{"compound": "C16H14MnN8", "space_group": "P21/c", "method": "r²SCAN+rVV10", "EFG Vzz (Mn) [×10²¹ V/m²]": 2.32, "Mn-site field-gradient asymmetry parameter": 0.49, "abs(CQ) for Mn [MHz]": 18.5, "frequency of the uppermost Mn NQR line [MHz]": 5.33}
{"compound": "Al3NiLa3Ge2", "space_group": "P-62m, #189", "method": "DFT (r2SCAN)", "EFG Vzz (La) [×10²¹ V/m²]": 5.43, "La-site field-gradient asymmetry parameter": 0.43, "abs(CQ) for La [MHz]": 27.1, "frequency of the uppermost La NQR line [MHz]": 5.69, "EFG Vzz (Ni) [×10²¹ V/m²]": 2.64, "Ni-site field-gradient asymmetry parameter": 0.20}
{"compound": "La2BeSiN", "space_group": "P21/m", "method": "DFT (r2SCAN)", "EFG Vzz (Be) [×10²¹ V/m²]": -0.70, "Be-site field-gradient asymmetry parameter": 0.88, "abs(CQ) for Be [MHz]": 0.896, "frequency of the uppermost Be NQR line [MHz]": 0.502, "EFG Vzz (Si) [×10²¹ V/m²]": -0.74, "Si-site field-gradient asymmetry parameter": 0.34}
{"compound": "RhV6As", "space_group": "Pm-3, #200", "method": "DFT (r2SCAN)", "EFG Vzz (V) [×10²¹ V/m²]": 3.60, "V-site field-gradient asymmetry parameter": 0.62, "abs(CQ) for V [MHz]": 4.53, "frequency of the uppermost V NQR line [MHz]": 0.932, "EFG Vzz (Rh) [×10²¹ V/m²]": 0.00, "EFG Vzz (As) [×10²¹ V/m²]": 0.00}
{"compound": "PdNiLaGe2", "space_group": "P4/nmm, #129", "method": "DFT (r2SCAN)", "EFG Vzz (La) [×10²¹ V/m²]": 2.16, "La-site field-gradient asymmetry parameter": 0.00, "abs(CQ) for La [MHz]": 10.8, "frequency of the uppermost La NQR line [MHz]": 2.31, "EFG Vzz (Ni) [×10²¹ V/m²]": -1.33, "Ni-site field-gradient asymmetry parameter": 0.00}
{"compound": "WZr5", "space_group": "Cm, #8", "method": "DFT (r2SCAN)", "EFG Vzz (W) [×10²¹ V/m²]": 6.76, "W-site field-gradient asymmetry parameter": 0.64}
{"compound": "Cs4BaF6", "space_group": "R-3c", "method": "DFT (r2SCAN)", "EFG Vzz (Ba) [×10²¹ V/m²]": -1.42, "Ba-site field-gradient asymmetry parameter": 0.00, "abs(CQ) for Ba [MHz]": 8.13, "frequency of the uppermost Ba NQR line [MHz]": 4.06, "EFG Vzz (F) [×10²¹ V/m²]": -0.85, "F-site field-gradient asymmetry parameter": 0.76}
{"compound": "ReNa2Cl6", "space_group": "R-3, #148", "method": "r²SCAN+rVV10", "EFG Vzz (Na) [×10²¹ V/m²]": 0.35, "Na-site field-gradient asymmetry parameter": 0.01, "abs(CQ) for Na [MHz]": 0.870, "frequency of the uppermost Na NQR line [MHz]": 0.435, "EFG Vzz (Re) [×10²¹ V/m²]": -0.23, "Re-site field-gradient asymmetry parameter": 0.97}
{"compound": "C14H17N3O4S", "space_group": "P-1, #2", "method": "r²SCAN+rVV10", "EFG Vzz (S) [×10²¹ V/m²]": 21.7, "S-site field-gradient asymmetry parameter": 0.46, "abs(CQ) for S [MHz]": 36.4, "frequency of the uppermost S NQR line [MHz]": 18.8}
{"compound": "pyrite-type ruthenium disulphide", "space_group": "Pa-3, #205", "method": "DFT (r2SCAN)", "EFG Vzz (Ru) [×10²¹ V/m²]": -4.58, "Ru-site field-gradient asymmetry parameter": 0.00, "abs(CQ) for Ru [MHz]": 51.0, "frequency of the uppermost Ru NQR line [MHz]": 15.3, "EFG Vzz (S) [×10²¹ V/m²]": 15.6, "S-site field-gradient asymmetry parameter": 0.00}
{"compound": "SbSe2", "space_group": "C2/m, #12", "method": "r²SCAN+rVV10", "EFG Vzz (Sb) [×10²¹ V/m²]": -17.6, "Sb-site field-gradient asymmetry parameter": 0.09, "abs(CQ) for Sb [MHz]": 232, "frequency of the uppermost Sb NQR line [MHz]": 69.3}
{"compound": "SrPdPtSn", "space_group": "R3m", "method": "DFT (r2SCAN)", "EFG Vzz (Sr) [×10²¹ V/m²]": -7.56, "Sr-site field-gradient asymmetry parameter": 0.00, "abs(CQ) for Sr [MHz]": 55.7, "frequency of the uppermost Sr NQR line [MHz]": 9.29, "EFG Vzz (Pd) [×10²¹ V/m²]": 9.16, "Pd-site field-gradient asymmetry parameter": 0.00}
{"compound": "Pd7MnSb2As2", "space_group": "I4/mmm, #139", "method": "DFT (r2SCAN)", "EFG Vzz (Mn) [×10²¹ V/m²]": -0.21, "Mn-site field-gradient asymmetry parameter": 0.00, "abs(CQ) for Mn [MHz]": 1.71, "frequency of the uppermost Mn NQR line [MHz]": 0.514, "EFG Vzz (Sb) [×10²¹ V/m²]": -6.93, "Sb-site field-gradient asymmetry parameter": 0.00}
{"compound": "TlSrTeBr", "space_group": "R3m", "method": "r²SCAN+rVV10", "EFG Vzz (Tl) [×10²¹ V/m²]": -2.48, "Tl-site field-gradient asymmetry parameter": 0.00, "EFG Vzz (Sr) [×10²¹ V/m²]": 1.46, "Sr-site field-gradient asymmetry parameter": 0.00, "abs(CQ) for Sr [MHz]": 10.7, "frequency of the uppermost Sr NQR line [MHz]": 1.79}
{"compound": "PbCaGeO5", "space_group": "C2/c, #15", "method": "DFT (r2SCAN)", "EFG Vzz (Ca) [×10²¹ V/m²]": 5.94, "Ca-site field-gradient asymmetry parameter": 0.53, "abs(CQ) for Ca [MHz]": 5.86, "frequency of the uppermost Ca NQR line [MHz]": 1.22, "EFG Vzz (Pb) [×10²¹ V/m²]": -30.9, "Pb-site field-gradient asymmetry parameter": 0.21}
{"compound": "PbSr2BaS4", "space_group": "Imma, #74", "method": "r²SCAN+rVV10", "EFG Vzz (Ba) [×10²¹ V/m²]": 1.52, "Ba-site field-gradient asymmetry parameter": 0.99, "abs(CQ) for Ba [MHz]": 8.68, "frequency of the uppermost Ba NQR line [MHz]": 4.99, "EFG Vzz (Pb) [×10²¹ V/m²]": -1.29, "Pb-site field-gradient asymmetry parameter": 0.02}
{"compound": "MgFeV(P2O7)2", "space_group": "P1", "method": "r²SCAN+U", "EFG Vzz (Mg) [×10²¹ V/m²]": -2.25, "Mg-site field-gradient asymmetry parameter": 0.08, "abs(CQ) for Mg [MHz]": 10.8, "frequency of the uppermost Mg NQR line [MHz]": 3.24, "EFG Vzz (Fe) [×10²¹ V/m²]": -5.83, "Fe-site field-gradient asymmetry parameter": 1}
{"compound": "Cd2Na4Si3O10", "space_group": "C2/c, #15", "method": "DFT (r2SCAN)", "EFG Vzz (Cd) [×10²¹ V/m²]": 5.27, "Cd-site field-gradient asymmetry parameter": 0.62}
{"compound": "Sc4Au2O", "space_group": "I4/mmm", "method": "DFT (r2SCAN)", "EFG Vzz (O) [×10²¹ V/m²]": 2.41, "O-site field-gradient asymmetry parameter": 0.00, "abs(CQ) for O [MHz]": 1.49, "frequency of the uppermost O NQR line [MHz]": 0.447}
{"compound": "PdCs2At6", "space_group": "Fm-3m, #225", "method": "r²SCAN+rVV10", "EFG Vzz (Cs) [×10²¹ V/m²]": 0.00, "EFG Vzz (Pd) [×10²¹ V/m²]": 0.00, "EFG Vzz (At) [×10²¹ V/m²]": 156, "At-site field-gradient asymmetry parameter": 0.00}
{"compound": "FeNbSi", "space_group": "Cmcm, #63", "method": "DFT (r2SCAN)", "EFG Vzz (Si) [×10²¹ V/m²]": -1.71, "Si-site field-gradient asymmetry parameter": 0.63}
{"compound": "Rh2SrAs2", "space_group": "I4/mmm, #139", "method": "DFT (r2SCAN)", "EFG Vzz (Sr) [×10²¹ V/m²]": -2.17, "Sr-site field-gradient asymmetry parameter": 0.00, "abs(CQ) for Sr [MHz]": 16.0, "frequency of the uppermost Sr NQR line [MHz]": 2.67, "EFG Vzz (Rh) [×10²¹ V/m²]": 0.67, "Rh-site field-gradient asymmetry parameter": 0.00}
{"compound": "HfTiCu2", "space_group": "Pmmn", "method": "DFT (r2SCAN)", "EFG Vzz (Hf) [×10²¹ V/m²]": -3.84, "Hf-site field-gradient asymmetry parameter": 0.04, "abs(CQ) for Hf [MHz]": 313, "frequency of the uppermost Hf NQR line [MHz]": 67.0, "EFG Vzz (Ti) [×10²¹ V/m²]": 0.38, "Ti-site field-gradient asymmetry parameter": 0.08}
{"compound": "Fr5Sb2Br12", "space_group": "C2/m", "method": "r²SCAN+rVV10", "EFG Vzz (Sb) [×10²¹ V/m²]": -1.14, "Sb-site field-gradient asymmetry parameter": 0.15, "abs(CQ) for Sb [MHz]": 15.0, "frequency of the uppermost Sb NQR line [MHz]": 4.47}